| compound | symmetry | functional | result |
|---|---|---|---|
| RhAgLi2F8 | Cmmm | DFT-r2SCAN | nearest neighbours (Rh–F) 1.89 Å; nearest neighbours (Li–F) 1.98 Å; nearest neighbours (Ag–F) 2.03 Å |
| SrYCuTe3 | Cmcm | r²SCAN+rVV10 | nearest neighbours (Cu–Te) 2.63 Å; nearest neighbours (Y–Te) 3.04 Å; nearest neighbours (Sr–Te) 3.33 Å |
| ScNi9In2 | R-3m | DFT-r2SCAN | nearest neighbours (Ni–Ni) 2.38 Å; nearest neighbours (Ni–In) 2.74 Å; nearest neighbours (Sc–Ni) 2.77 Å |
| Pt5PdNi6 | Immm | DFT-r2SCAN | nearest neighbours (Ni–Pt) 2.61 Å; nearest neighbours (Ni–Pd) 2.62 Å |
| Ga3ZnY3Ge2 | P-62m | DFT-r2SCAN | nearest neighbours (Zn–Ga) 2.69 Å; nearest neighbours (Ga–Ge) 2.74 Å; nearest neighbours (Y–Zn) 2.82 Å |
| BaLaNi2Ge4 | Amm2 | DFT-r2SCAN | nearest neighbours (Ni–Ge) 2.33 Å; nearest neighbours (La–Ge) 3.19 Å; nearest neighbours (Ba–Ge) 3.30 Å |
| Pd3Ca2Ge | R-3m | DFT-r2SCAN | nearest neighbours (Pd–Ge) 2.62 Å; nearest neighbours (Ca–Pd) 3.01 Å |
| LiCe2CuO2Te2 | P-4m2 | DFT-r2SCAN | nearest neighbours (Ce–O) 2.38 Å; nearest neighbours (Cu–Te) 2.67 Å; nearest neighbours (Li–Te) 2.67 Å |
| Ga2Cu5Cr | P4/mmm | DFT-r2SCAN | nearest neighbours (Cu–Cu) 2.52 Å; nearest neighbours (Cu–Ga) 2.52 Å; nearest neighbours (Cr–Cu) 2.62 Å |
| Cu2Pt4La3 | C2/m | DFT-r2SCAN | nearest neighbours (Pt–Cu) 2.48 Å; nearest neighbours (La–Pt) 3.12 Å |
| C11H14OS | P-1 | r²SCAN+rVV10 | nearest neighbours (C–H) 1.08 Å; nearest neighbours (C–O) 1.22 Å; nearest neighbours (C–C) 1.39 Å; nearest neighbours (C–S) 1.76 Å |
| RaTlNaO3 | C2/c | DFT-r2SCAN | nearest neighbours (Tl–O) 2.16 Å; nearest neighbours (Na–O) 2.32 Å; nearest neighbours (Ra–O) 2.92 Å |